Ga₂SeS in No. 187, -2.4% uniaxial strain along [11-20], other dimensions held by PET-MAD-S 1.6+D3(BJ) (machine-learned potential) → elastic strain energy 4.862 meV/atom, stress along the uniaxial loading direction (positive for tension) -2.909 GPa
Sc4Al3N7 in Immm, +2.4% biaxial strain in the (001) plane, other dimensions held by MACE-MPA-0 (machine-learned potential) → elastic strain energy 18.75 meV/atom, mean biaxial stress (tension positive) 11.51 GPa
wurtzite gallium antimonide, +1% biaxial strain in the (0001) plane by r2SCAN meta-GGA → elastic strain energy 2.000 meV/atom, mean biaxial stress (tension positive) 1.271 GPa
PZT 50/50 (Pb₂ZrTiO₆) in No. 25, +1.5% biaxial strain in the (010) plane, other dimensions held by r2SCAN meta-GGA → elastic strain energy 3.804 meV/atom, mean biaxial stress (tension positive) 3.420 GPa
In₂AlAs₃ in No. 9, +1% biaxial strain in the (010) plane by PET-OMAD-S (machine-learned potential) → elastic strain energy 1.822 meV/atom, mean biaxial stress (tension positive) 1.088 GPa
lithium hexafluoromanganate(IV) (Li₂MnF₆) in No. 163, +4.5% uniaxial strain along [0001], other dimensions held by MACE-MPA-0 (machine-learned potential) → elastic strain energy 4.177 meV/atom, stress along the uniaxial loading direction (positive for tension) 2.491 GPa
silica (SiO₂) in No. 180, +1% biaxial strain in the (10-10) plane by DFT (PBEsol) → elastic strain energy 1.656 meV/atom, mean biaxial stress (tension positive) 2.062 GPa
GeSi₂O₆ in No. 21, +3% uniaxial strain along [001] by DFT-LDA → elastic strain energy 3.115 meV/atom, stress along the uniaxial loading direction (positive for tension) 2.488 GPa
ZnHgSeTe in R3m, -1.5% biaxial strain in the (10-10) plane by Stillinger-Weber (force field) → elastic strain energy 3.236 meV/atom, mean biaxial stress (tension positive) -1.274 GPa
CdSb-type zinc monoarsenide, +2.4% uniaxial strain along [010] by DFT (PBE) → elastic strain energy 3.369 meV/atom, stress along the uniaxial loading direction (positive for tension) 2.380 GPa
InGaSe2 in R3m, +4.5% uniaxial strain along [1-100] by PBEsol+D3(BJ) → elastic strain energy 10.31 meV/atom, stress along the uniaxial loading direction (positive for tension) 2.969 GPa
WMoSTe₃ in No. 156, -2.4% uniaxial strain along [1-100] by rVV10 → elastic strain energy 5.938 meV/atom, stress along the uniaxial loading direction (positive for tension) -3.299 GPa
brookite titanium dioxide, +1.5% biaxial strain in the (100) plane by GFN1-xTB (tight binding) → elastic strain energy 2.994 meV/atom, mean biaxial stress (tension positive) 3.113 GPa
ScGa₃O₆ in No. 8, +3% biaxial strain in the (001) plane, other dimensions held by DFT (PBEsol) → elastic strain energy 13.77 meV/atom, mean biaxial stress (tension positive) 5.869 GPa
L12 PtAu3 in Pm-3m, +0.5% uniaxial strain along [111] by EAM (force field) → elastic strain energy 0.199 meV/atom, stress along the uniaxial loading direction (positive for tension) 0.742 GPa
YScInN₃ in No. 107, -1% biaxial strain in the (100) plane by DFT (PBE) → elastic strain energy 3.032 meV/atom, mean biaxial stress (tension positive) -3.621 GPa